First-principles data

optB88-vdW//rev-vdW-DF2 predicts that Ru(PF3) adsorbed on P-precovered Ru(0001) with 5.9 P atoms per nm² (supercell area of 1.02 nm²) (remark: the same calculation in rev-vdW-DF2 missed its lab check on clean surfaces; the surface itself rearranges; a bond is so stretched that an adsorbate may be little more than its pieces; a ligand is bound by another atom than usual) has a change in adsorption energy from the clean surface (positive if weaker) of -0.75 eV.
r²SCAN+rVV10//rev-vdW-DF2 gives MoO2I adsorbed on O-precovered Mo(110) with 10.7 O atoms per nm² (supercell area of 1.12 nm²) (remark: the same calculation in rev-vdW-DF2 missed its lab check on clean surfaces; the layer rearranges into a higher form than its reference, and a lower one may exist; a bond is so stretched that an adsorbate may be little more than its pieces; an adsorbed state may be short-lived; the layer has a lower arrangement that the search missed) a change in adsorption energy from the clean surface (positive if weaker) of 2.13 eV.